r²SCAN+rVV10 gives Sr2YHfAs4 in P2/m an imaginary part of the interband dielectric function at 0.5 eV of 14, an imaginary part of the interband dielectric function at 0.75 eV of 16, an imaginary part of the interband dielectric function at 1 eV of 7.9, an imaginary part of the interband dielectric function at 1.25 eV of 12, an imaginary part of the interband dielectric function at 1.5 eV of 11 and an imaginary part of the interband dielectric function at 2 eV of 8.8. r2SCAN predicts that YPd₄ in #74 has an imaginary part of the interband dielectric function at 3 eV of 14 and an imaginary part of the interband dielectric function at 5 eV of 7.5. r2SCAN predicts that Ta₅Pd₂ in #139 has an imaginary part of the interband dielectric function at 3 eV of 18 and an imaginary part of the interband dielectric function at 5 eV of 14. r2SCAN predicts that Sc₂MnAlC in #123 has an imaginary part of the interband dielectric function at 0.5 eV of 13, an imaginary part of the interband dielectric function at 0.75 eV of 22, an imaginary part of the interband dielectric function at 1 eV of 26, an imaginary part of the interband dielectric function at 1.25 eV of 18, an imaginary part of the interband dielectric function at 1.5 eV of 19 and an imaginary part of the interband dielectric function at 2 eV of 19. r2SCAN gives Hf2RhGa2 in P4/mbm an imaginary part of the interband dielectric function at 3 eV of 15 and an imaginary part of the interband dielectric function at 5 eV of 8.1. r2SCAN gives Zr₃Pd₂In in #123 an imaginary part of the interband dielectric function at 0.5 eV of 96, an imaginary part of the interband dielectric function at 0.75 eV of 58, an imaginary part of the interband dielectric function at 1 eV of 44, an imaginary part of the interband dielectric function at 1.25 eV of 26, an imaginary part of the interband dielectric function at 1.5 eV of 18 and an imaginary part of the interband dielectric function at 2 eV of 15. r2SCAN gives La₂Ni₃PtAs₄ in #115 an imaginary part of the interband dielectric function at 0.5 eV of 50, an imaginary part of the interband dielectric function at 0.75 eV of 51, an imaginary part of the interband dielectric function at 1 eV of 28, an imaginary part of the interband dielectric function at 1.25 eV of 18, an imaginary part of the interband dielectric function at 1.5 eV of 19 and an imaginary part of the interband dielectric function at 2 eV of 15. r2SCAN predicts that Ti₂RuZn in #123 has an imaginary part of the interband dielectric function at 3 eV of 18 and an imaginary part of the interband dielectric function at 5 eV of 9.7. r2SCAN gives YMgPt2Zn2 in P-3m1 an imaginary part of the interband dielectric function at 3 eV of 11 and an imaginary part of the interband dielectric function at 5 eV of 6.4. r2SCAN gives CaZr₄Rh₅ in #123 an imaginary part of the interband dielectric function at 0.5 eV of 77, an imaginary part of the interband dielectric function at 0.75 eV of 48, an imaginary part of the interband dielectric function at 1 eV of 29, an imaginary part of the interband dielectric function at 1.25 eV of 21, an imaginary part of the interband dielectric function at 1.5 eV of 15 and an imaginary part of the interband dielectric function at 2 eV of 11. r2SCAN gives ScZrNi₂Sn₂ in #160 an imaginary part of the interband dielectric function at 3 eV of 22 and an imaginary part of the interband dielectric function at 5 eV of 13. r2SCAN predicts that Mg3Au12Ga in P4/mmm has an imaginary part of the interband dielectric function at 3 eV of 9.1 and an imaginary part of the interband dielectric function at 5 eV of 4.8. r2SCAN predicts that Zr₆ZnGa₅ in #71 has an imaginary part of the interband dielectric function at 0.5 eV of 23, an imaginary part of the interband dielectric function at 0.75 eV of 25, an imaginary part of the interband dielectric function at 1 eV of 20, an imaginary part of the interband dielectric function at 1.25 eV of 18, an imaginary part of the interband dielectric function at 1.5 eV of 21 and an imaginary part of the interband dielectric function at 2 eV of 18. r2SCAN gives Sr3Ta4O12 in Im-3 an imaginary part of the interband dielectric function at 0.5 eV of 5.6, an imaginary part of the interband dielectric function at 0.75 eV of 1.5, an imaginary part of the interband dielectric function at 1 eV of 0.46, an imaginary part of the interband dielectric function at 1.25 eV of 0.18, an imaginary part of the interband dielectric function at 1.5 eV of 0.09 and an imaginary part of the interband dielectric function at 2 eV of 0.03. r2SCAN gives NaYNiH₆ in #216 an imaginary part of the interband dielectric function at 3 eV of 4.6 and an imaginary part of the interband dielectric function at 5 eV of 5.6. r2SCAN predicts that MnCu₅Sn₂ in #123 has an imaginary part of the interband dielectric function at 0.5 eV of 60, an imaginary part of the interband dielectric function at 0.75 eV of 55, an imaginary part of the interband dielectric function at 1 eV of 39, an imaginary part of the interband dielectric function at 1.25 eV of 33, an imaginary part of the interband dielectric function at 1.5 eV of 24 and an imaginary part of the interband dielectric function at 2 eV of 16. r2SCAN gives CaIrIn2Al2 in Pmma an imaginary part of the interband dielectric function at 0.5 eV of 30, an imaginary part of the interband dielectric function at 0.75 eV of 19, an imaginary part of the interband dielectric function at 1 eV of 16, an imaginary part of the interband dielectric function at 1.25 eV of 10, an imaginary part of the interband dielectric function at 1.5 eV of 16 and an imaginary part of the interband dielectric function at 2 eV of 27. r2SCAN predicts that ScZrAs₂ in #166 has an imaginary part of the interband dielectric function at 3 eV of 11 and an imaginary part of the interband dielectric function at 5 eV of 11. r2SCAN predicts that Th4P3N2 in C2/m has an imaginary part of the interband dielectric function at 0.5 eV of 3.6, an imaginary part of the interband dielectric function at 0.75 eV of 6.9, an imaginary part of the interband dielectric function at 1 eV of 7.0, an imaginary part of the interband dielectric function at 1.25 eV of 4.3, an imaginary part of the interband dielectric function at 1.5 eV of 3.7 and an imaginary part of the interband dielectric function at 2 eV of 5.9. r²SCAN+rVV10 gives BaRh₂Bi₂ in #70 an imaginary part of the interband dielectric function at 0.5 eV of 50, an imaginary part of the interband dielectric function at 0.75 eV of 30, an imaginary part of the interband dielectric function at 1 eV of 24, an imaginary part of the interband dielectric function at 1.25 eV of 19, an imaginary part of the interband dielectric function at 1.5 eV of 19 and an imaginary part of the interband dielectric function at 2 eV of 14. r2SCAN gives Hf₃MoC₄ in #166 an imaginary part of the interband dielectric function at 3 eV of 12 and an imaginary part of the interband dielectric function at 5 eV of 11. r2SCAN predicts that SrIn₆Sn₂ in #164 has an imaginary part of the interband dielectric function at 3 eV of 7.9 and an imaginary part of the interband dielectric function at 5 eV of 2.4. r2SCAN predicts that Nd₂BiO₂ in #139 has an imaginary part of the interband dielectric function at 3 eV of 1.7 and an imaginary part of the interband dielectric function at 5 eV of 9.8. r2SCAN predicts that LaPt₂GaGe in #129 has an imaginary part of the interband dielectric function at 3 eV of 8.3 and an imaginary part of the interband dielectric function at 5 eV of 8.6.